We ran GGA-PBEsol on tetragonal intermetallic Mg<sub>2</sub>GdAu [I4/mmm, No. 139] and found that its polycrystalline P-wave velocity is 3.545 km/s, its transverse sound velocity v<sub>t</sub> of the polycrystalline aggregate is 1.858 km/s and its θ<sub>D</sub> from elastic constants is 226.7 K. We ran PET-OMat-S (machine-learned potential) on ZrFe2Sn [Fm-3m] (on the lattice of ZrRu2Sn) and found that its polycrystalline P-wave velocity is 4.755 km/s, its transverse sound velocity v<sub>t</sub> of the polycrystalline aggregate is 2.793 km/s and its θ<sub>D</sub> from elastic constants is 358.9 K. We ran MACE-MPA-0 (machine-learned potential) on cubic intermetallic HfPdMnGa [F-43m, No. 216] and found that its polycrystalline P-wave velocity is 3.645 km/s, its transverse sound velocity v<sub>t</sub> of the polycrystalline aggregate is 1.465 km/s and its θ<sub>D</sub> from elastic constants is 197.1 K. When cubic barium iridium palladium oxide Ba<sub>2</sub>IrPdO<sub>6</sub> [Fm-3m, No. 225] is calculated with CHGNet 0.3.0 (machine-learned potential), the polycrystalline P-wave velocity is 4.090 km/s, the transverse sound velocity v<sub>t</sub> of the polycrystalline aggregate is 1.494 km/s and the θ<sub>D</sub> from elastic constants is 206.5 K. We ran N12 on cubic intermetallic AgRu<sub>7</sub> [Fm-3m, No. 225] and found that its polycrystalline P-wave velocity is 6.428 km/s, its transverse sound velocity v<sub>t</sub> of the polycrystalline aggregate is 3.651 km/s and its θ<sub>D</sub> from elastic constants is 503.8 K. We ran rev-vdW-DF2 on cubic sodium calcium thallium silicide NaCaTlSi [F-43m, No. 216] and found that its polycrystalline P-wave velocity is 3.649 km/s, its transverse sound velocity v<sub>t</sub> of the polycrystalline aggregate is 2.131 km/s and its θ<sub>D</sub> from elastic constants is 242.2 K. When cubic Ag<sub>3</sub>PSe<sub>4</sub> [P-43m, No. 215] is calculated with PET-MAD-S 1.6 (machine-learned potential), the polycrystalline P-wave velocity is 3.453 km/s, the transverse sound velocity v<sub>t</sub> of the polycrystalline aggregate is 1.476 km/s and the θ<sub>D</sub> from elastic constants is 169.1 K. When cubic intermetallic LiZrNiIn [P-43m, No. 215] is calculated with GGA-PBEsol, the polycrystalline P-wave velocity is 4.704 km/s, the transverse sound velocity v<sub>t</sub> of the polycrystalline aggregate is 2.578 km/s and the θ<sub>D</sub> from elastic constants is 337.6 K.